DFT results

crystal, case, theory, remark, quadrupole coupling C_Q of ⁷¹Ga [MHz]
InGaZnO₄ (amorphous), "Ga atom (bonded to 4 O; 3.97 Å from the defect) at interstitial H (charge +1; as a hydroxyl; nearest metals Zn at 2.2 Å, Zn at 2.4 Å, Zn at 2.7 Å, In at 2.7 Å and In at 2.9 Å)", HSE06 on r²SCAN geometries, such values missed their lab check; a learned potential made the glass, 7.9